Computed values

Calculations on La4RhAgAu2 [R-3m] with r2SCAN meta-GGA yield a shortest La–Rh bond length of 2.97 Å, a shortest La–Au bond length of 3.12 Å and a shortest La–Ag bond length of 3.32 Å.
Calculations on ordered CsI$_{0.5}$Br$_{0.5}$ [R$\bar{3}$m] with r2SCAN+rVV10 yield a shortest Cs–Br bond length of 3.63 Å and a shortest Cs–I bond length of 3.81 Å.
Calculations on Mg2 Sr1 Zn2 [I4/mmm] with r2SCAN meta-GGA yield a first-neighbor distance r(Zn–Zn) of 2.55 Å, a shortest Mg–Zn bond length of 2.85 Å and a shortest Sr–Zn bond length of 3.36 Å.
With r2SCAN meta-GGA, we obtain for Fe1 Mn2 Rh9 [P4/mmm] a shortest Fe–Rh bond length of 2.66 Å, a first-neighbor distance r(Rh–Rh) of 2.66 Å and a shortest Mn–Rh bond length of 2.68 Å.